Computed values

slab model of the tetragonal Hf0.5Zr0.5O2 (101) surface (P42/nmc, free-standing, 6 cation layers), indexed on a 3.6 × 3.6 × 5.2 Å cell, Hf and Zr in alternate planes, bare, doped with 2 Gd for Hf and 1 O vacancy per 45 Å² cell, dopants in the outermost cation layer by PBEsol on r²SCAN+rVV10 geometries (remark: not checked against measurements; the doped film is only metastable) → solution energy (taking up bixbyite Gd2O3 and giving off monoclinic HfO2) -0.889 eV per Gd, change on doping in the vacuum-level step (face near the dopants minus far face) -0.17 eV
a free-standing (100) film of 6 cation layers cut from polar orthorhombic (Pca21) HfO2, polar axis c, 1×2 cell, bare, doped with 2 Gd for Hf and 1 O vacancy per 51 Å² cell, dopants in the second cation layer by r²SCAN on r²SCAN+rVV10 geometries (remark: not checked against measurements) → solution energy (taking up bixbyite Gd2O3 and giving off monoclinic HfO2) 0.582 eV per Gd, change on doping in the vacuum-level step (face near the dopants minus far face) -0.55 eV